Computed values

1. wurtzite Zn0.67Mg0.33O doped with In (4.17% of cation sites), charge-compensated by cation vacancies (2.08% of cation sites), stress-free, one quasi-random Zn29Mg16In2O48 cell, single domain: HSE06 (remark: not checked against measurements) second-order elastic constant C11 198 GPa, second-order elastic constant C12 110 GPa, second-order elastic constant C13 88 GPa, second-order elastic constant C33 117 GPa, second-order elastic constant C44 46 GPa
2. Pca2₁ ZrO2 with 6.25% Sn on the cation sites, (111) film at -2% biaxial strain, one quasi-random Zr30Sn2O64 cell, single domain, axis 1 the long one and 3 along the polarization as counted from fluorite: r2SCAN (remark: not checked against measurements) second-order elastic constant C11 388 GPa, second-order elastic constant C22 394 GPa, second-order elastic constant C33 376 GPa, second-order elastic constant C23 129 GPa, second-order elastic constant C13 115 GPa, second-order elastic constant C12 158 GPa